DFT results

Crystal & Space group & System & Theory & Remark & Result \\
\hline
rhombohedral CeThN$_2$ & R-3m, no. 166 & - & r2SCAN+rVV10 & - & largest atomic moment 0.63 μB; magnetisation 0.00 T; size of the spin polarisation at Fermi level 0.00 % \\
monoclinic CuNb$_4$Te$_2$Se$_6$ & C2/m, no. 12 & - & r2SCAN+D4 & - & barrier to sliding 2.31 meV/Å²; barrier to sliding, at the harder gap if there are two 2.31 meV/Å² \\
(111)-oriented cubic PtGaSn surface & F-43m, no. 216 & - & r2SCAN & on the Ga side of (111), O next to Ga, H to Pt & barrier to splitting adsorbed H2O in r2SCAN 0.65 eV; barrier to splitting gaseous H2O in r2SCAN 0.21 eV; energy of H2O's fragments side by side in r2SCAN -0.48 eV; transition-state energy for splitting H2O in r2SCAN 0.206 eV \\
cubic Ba$_3$SnS$_4$ & Pm-3m, no. 221 & - & HSE06 & - & calculated least direct gap 1.44 eV; calculated band gap with spin-orbit coupling 1.11 eV \\
MgCd2Se2S & Cc & (310) surface & r2SCAN & - & surface energy 0.43 J/m2 \\
(001)-oriented CaIrO3-type MgGeO$_3$ surface & - & - & r2SCAN+rVV10 & from the mean of two faces 1.6 eV apart; about 1.8 eV less on a face of like energy & semilocal electron affinity 3.89 eV; semilocal ionisation energy 7.58 eV \\
tetragonal Hf$_2$RhIn & P4/mmm, no. 123 & neutral Hf vacancy, Hf-rich & r2SCAN & - & formation energy 1.18 eV \\
InSiSb & P-3m1 & - & r2SCAN+rVV10 & - & formation energy 0.10 eV/atom \\